## Hf2NiAs (space group P21/m), (111) surface, no spin
DFT (r2SCAN) results
surface formation energy: 1.6 J m-2

## TaNbTc2(210) slab (space group #225)
DFT (r2SCAN) results
surface formation energy: 3.4 J m-2

## calcium tellurite (CaTeO3) (space group #4), (001) slab
DFT (r2SCAN) results
surface formation energy: 0.4 J m-2

## Hf2ZrN4(100) slab (space group #62)
r2SCAN+rVV10 results
surface formation energy: 2.0 J m-2

## AgCd2GaSe4(102) slab (space group #121)
r2SCAN+rVV10 results
surface formation energy: 0.5 J m-2

## ZrMn2(11-20) slab (space group #194)
DFT (r2SCAN) results
surface formation energy: 2.0 J m-2

## Hf3Cr2Ga6(011) slab (space group #59)
DFT (r2SCAN) results
surface formation energy: 1.6 J m-2

## L21 TmPd2Sn(211) slab
r2SCAN+rVV10 results
surface formation energy: 1.6 J m-2